Simulation summary

Task: estimate the ωB97X-D3(BJ) result for the reactant complex of the gas-phase ligand exchange Ni(acac)2 + SiH3N(CH3)2 → Ni(N(CH3)2)(acac) + SiH3OC(CH3)(CHC(CH3)(O)) (triplet; acac: acetylacetonate).
Answer: Hirshfeld partial charge summed over the first reactant's atoms -0.14 e and α minus β electron population on the first reactant's atoms 1.93